Calculated properties

| Crystal | Case | Theory | Remark | Outward kinetic energy left to the Hf once it has escaped (estimated after a recoil of 10.5 eV) [eV] | Outward kinetic energy left to the Hf once it has escaped (estimated after a recoil of 13.56 eV) [eV] |
|---|---|---|---|---|---|
| clean HfN(100) | recoil ejection of Hf from the surface, momentum imparted along the outward normal to Hf lying 0.14 Å below the uppermost atom and held to the surface by 5 Hf-N bonds, 0.82 nm² surface cell at 0 K | r2SCAN molecular dynamics | not checked against measurements | 0.47 | 3.61 |